When the ligand transfer F* + NbCl5 → Cl* + NbFCl4, which hands Cl to a top Hf atom (originally bonded to 5 F and 3 O) on fluorinated (-111) surface of monoclinic HfO2 with 18.3 F atoms per nm² (1.31 nm² surface cell) is calculated with RPBE//r²SCAN+rVV10 (remark: not checked against measurements; the product has a lower form; the starting site has a lower form; the surface is metastable, as it has a lower form), the ΔE_reaction, most strongly bound state found to noninteracting products is -0.24 eV.